First-principles data

Formula	Symmetry	Functional	Formation energy [eV/atom]
NbAgCu4	F-43m	r2SCAN+SOC	0.10
RbLiMg3O4	Cm	LAK	-2.51